[r2SCAN-L] Fe2Pd6Au (Fmmm, #69), spin polarisation off: electronic DOS in a window of about ±0.4 eV centered on the Fermi energy = 1.771 states/eV per atom
[DFT (PBEsol)] AlCrRh4Ga2 (P4/mmm), at 12 GPa: electronic DOS in a window of about ±0.4 eV centered on the Fermi energy = 0.531 states/eV per atom, largest local magnetic moment (spin contribution) = 2.615 μB
[hybrid DFT (HSE06)] MnCoPd2Ni8 (P-1, #2): electronic DOS in a window of about ±0.4 eV centered on the Fermi energy = 0.262 states/eV per atom, spin polarisation in the vicinity of the Fermi level = -21.90 %, largest local magnetic moment (spin contribution) = 4.009 μB
[DFT (r2SCAN)] Ir2HgGa (P42/mmc, #131): electronic DOS in a window of about ±0.4 eV centered on the Fermi energy = 0.433 states/eV per atom